DFT results

Calculations on low-density amorphous InGaZnO4 (mass density 4.75 g/cm³) containing an O_i defect (where the defect of charge 0 is a peroxide species, first O coordinated to Zn at 2.01 Å and In at 2.25 Å, second to Ga at 1.90 Å and In at 2.27 Å) with DD-PBE0 (remark: a learned potential made the glass; not checked against measurements, and a related check on crystals missed; one site in one model) yield a charge-state transition level (-2/0) under the CBM of 1.59 eV and a charge-state transition level (-2/0) referenced to the VBM of 2.54 eV.